Simulation summary

We ran r2SCAN+rVV10 on CuGaI4 [I-4] and found that its lowest optical vibration is 45 cm⁻¹, its highest vibration at Γ, with the longitudinal shift is 226 cm⁻¹ and its frequency of Cu in step with its own copies is 115 cm⁻¹. When AgCNO [Cmcm] is calculated with r2SCAN+rVV10, the lowest optical vibration is 20 cm⁻¹, the highest vibration at Γ, with the longitudinal shift is 2207 cm⁻¹, the total width of the hyperbolic ranges is 173 cm⁻¹ and the lowest polar vibration is 47 cm⁻¹.